DFT results

Compound; Space group; Case; Functional; Result
WSi2 (tungsten disilicide); #139; interstitial Ti diffusion; r2SCAN; "Ti magnetic moment in the lowest-energy configuration 0.0 μ_B; relaxation volume in the lowest-energy state 24.7 Å^3; nearest titanium-silicon separation in the lowest-energy state 2.32 Å; nearest titanium-tungsten separation in the lowest-energy state 2.46 Å"
Al3Sc; Pm-3m; Ti on Al's site at the superlattice intrinsic stacking fault on (111), with a shift of 1/3[-1-12]; r2SCAN; "magnetic moment of Ti at the site nearest the fault plane 1.24 μ_B; local magnetic moment on Ti in the bulk-like region away from the fault 1.27 μ_B"